DFT results

| Formula | Symmetry | System | Functional | Remark | Result |
|---|---|---|---|---|---|
| cubic titanium platinum silicide TiPtSi | #216 | - | GW (G0W0@r2SCAN) | - | calculated smallest valence-to-conduction band gap at the same k-point 2.328 eV |
| trigonal MoSiGe | #153 | at 6 GPa | HISS | - | atomic volume 13.4 Å^3/atom |
| rhombohedral potassium sodium bismuth bromide KNa2BiBr6 | #146 | +1.6% biaxial strain in the (0001) plane | DFT-HSE06 | - | calculated band gap 4.47 eV |
| CSi3Ge4 | R3m | - | DFT-HSE06 | - | calculated band gap 0.00 eV |
| hexagonal Nb2BSb | #194 | - | PET-OMAD-S (machine-learned potential) | - | ΔHf -0.53 eV per atom |
| trigonal scandium indium nitride ScInN2 | #164 | - | DFT (LDA) | doubtful: it includes the strain energy of another functional's geometry | ΔHf -1.17 eV per atom |
| PbSiP2 | I-42d | - | SCAN+rVV10 | - | atomic volume 22.3 Å^3/atom |
| monoclinic Ba2Sr3Pd intermetallic | #12 | - | DFT-PBEsol | doubtful: it relaxed to a cell whose proportions differ from the given one's by over 8% | density of states N(E) averaged over approximately EF ± 0.4 eV 1.040 states/eV per atom |